Calculated properties

crystal & space group & method & result \\
\hline
LiLuMgSe$_3$ & R3m, #160 & r2SCAN+rVV10 & energy of formation -1.7 eV per atom \\
Zr$_3$O & Im$\bar{3}$, #204 & GGA-PBE & density 6.41 g/cm³; energy above competing phases 226 meV/atom; cohesive energy 6.59 eV/atom; states at Fermi level 1.16 per eV per atom \\